First-principles data

At the HSE06 hybrid DFT level, interstitial Ni in wurtzite GaN (P63mc) (charge +1, spin 1/2, about Cs symmetry, nucleus: Ga with 4 N at 1.94 to 1.95 Å, 3.92 Å from the atom with the most spin, mean of 2 alike) (remark: the isotropic part lacks core polarization) shows an isotropic hf interaction constant a of ⁶⁹Ga of 55.4 MHz and a dipolar hyperfine coupling T(⁶⁹Ga) (A∥ = A_iso + 2T) of 4.09 MHz.

At the DD-PBE0 on HSE06 geometries level, the point defect P_O in β-Ga2O3 (charge +2, spin 1/2, on the O site with 3 Ga at a mean 1.91 Å, about C1 symmetry, nucleus: Ga with 3 O at 1.80 to 1.85 Å and 1 P at 2.24 Å, 2.24 Å from the atom with the most spin) (remark: this charge is never the stable one; the isotropic part lacks core polarization) shows an isotropic hf interaction constant a of ⁶⁹Ga of -39.2 MHz and a dipolar hyperfine coupling T(⁶⁹Ga) (A∥ = A_iso + 2T) of 3.03 MHz.

According to DD-PBE0 on HSE06 geometries, the N_O–Li_Zn complex in InGaZnO4 (P2/m) (Ga and Zn ordered in rows, charge +1, spin 1/2, on the O site with 2 Ga and 2 Zn at a mean 2.03 Å, about C1 symmetry, nucleus: Ga with 3 O at 1.82 to 1.84 Å and 1 N at 1.90 Å, 1.9 Å from the atom with the most spin) (remark: this charge is never the stable one; the isotropic part lacks core polarization) has an isotropic hf interaction constant a of ⁶⁹Ga of -56.6 MHz and a dipolar hyperfine coupling T(⁶⁹Ga) (A∥ = A_iso + 2T) of 2.77 MHz.